First-principles data

Compound & Symmetry & Method & Rigidity modulus [GPa] & Tensile modulus [GPa] \\
\hline
Li18ScHf3Zr5N17 & P1 & r²SCAN & 113 & 264 \\
B$_4$CaMo & Pbam, orthorhombic & r²SCAN & 154 & 362 \\
MgN$_2$OTi$_2$ & P4/nmm, tetragonal & r²SCAN & 173 & 417 \\
alpha-AsMn & - & r²SCAN & 45 & 110 \\